Simulation summary

compound & symmetry & system & theory & remark & average electron effective mass [mₑ] \\
\hline
IrSbP & P21/c & +1.6% biaxial strain in the (001) plane & PBEsol & - & 0.50 \\
Cd$_2$ZnWO$_6$ & P2$_1$/c, #14 & - & r2SCAN & - & 0.78 \\
RuAuF$_6$ & R$\bar{3}$m, #166 & - & HSE06 & doubtful & 3.05 \\
Pb6SSeTe4 & Cm & - & AM05 & - & 0.14 \\
ordered Sn$_{0.125}$Ge$_{0.125}$Si$_{0.75}$ & I$\bar{4}$, #82 & biaxially strained by +2.4% in the (100) plane & TASK & - & 0.27 \\
Li10GeP2S12 & P42mc & - & r2SCAN & - & 0.47 \\
Cd$_4$GeSiO$_8$ & P2/m, #10 & biaxially strained by +2.4% in the (010) plane, cell otherwise fixed & GLLB-SC & - & 0.22 \\
MgBeZn$_2$Te$_4$ & P3m1, #156 & - & r2SCAN & - & 0.17 \\